Simulation summary

crystal; symmetry; functional; result
ScMgRh5P2; P4/mmm; DFT-r2SCAN; "reflectance (450 nm) 54 %; reflectance (550 nm) 62 %; reflectance (633 nm) 65 %; reflectance (650 nm) 65 %"
MnNpI6; P-31m; r²SCAN+U+rVV10; "field gradient Vzz (Mn) -0.38 ×10²¹ V/m²; field gradient's asymmetry (Mn) 0.03; quadrupole coupling size (Mn) 3.03 MHz; highest NQR line (Mn) 0.909 MHz; field gradient Vzz (I) -21.8 ×10²¹ V/m²; field gradient's asymmetry (I) 0.62"
C13H16O4; P-1, no. 2; r²SCAN+SOC; "valence spin splitting 0.00 meV; valence spin splitting coefficient α 0.00 eV Å; conduction spin splitting 0.00 meV; conduction spin splitting coefficient α 0.00 eV Å"
NiCuGa4; I4/mcm; DFT-r2SCAN; calculated band gap 0.00 eV
KTlCr2O8; P-3; DFT-r2SCAN; "electron density of states mass 3.6 m_e; effective density of conduction states at 300 K 1.7e+20 per cm³; distance to the next conduction band 0.72 eV; hole mass 4.5 m_e; hole density of states mass 9.1 m_e; effective density of valence states at 300 K 6.8e+20 per cm³"
LuIr3B2; P6/mmm, no. 191; DFT-r2SCAN; "electrons per atom (filled shells, B 2p) 2.5; band centre from the Fermi level (filled shells, B 2p) -5.24 eV"
C12H14ClNO2S; P-1, no. 2; r²SCAN+rVV10 shifted to the HSE06 gap; "onset of direct absorption at 1 per μm 4.11 eV; calculated onset above band gap 0.10 eV; onset of direct absorption at 10 per μm 4.13 eV; direct absorption at 589 nm 0.00 per μm; efficiency of an ideal solar cell 0.5 μm thick by direct absorption 0.0 %"
Y3NiGe3; C2/m, no. 12; DFT-r2SCAN; "field gradient Vzz (Ni) -2.65 ×10²¹ V/m²; field gradient's asymmetry (Ni) 0.51; quadrupole coupling size (Ni) 10.4 MHz; highest NQR line (Ni) 5.41 MHz"